First-principles data

hybrid DFT (HSE06) gives trigonal ordered Ga0.5Al0.5As (P3m1) (biaxially strained by +0.5% in the (0001) plane) a theoretical smallest direct gap of 1.528 eV.
PBEsol+SOC predicts that cubic TaIrCo4 (F-43m) has a magnetic moment of 0.92 μB/atom.
Tersoff (force field) predicts that orthorhombic Si7C (Pmm2) (-2.4% uniaxial deformation along [010]) has an energy relative to the unstrained cell of 5.107 meV/atom and a uniaxial stress, positive in tension of -3.958 GPa.
DFT (LDA) predicts that Ba2ZrTiN4 (P4mm) (+2.4% biaxial strain in the (001) plane, other dimensions held) has a lowest optical phonon at the zone centre (negative if imaginary) of 71.69 cm⁻¹.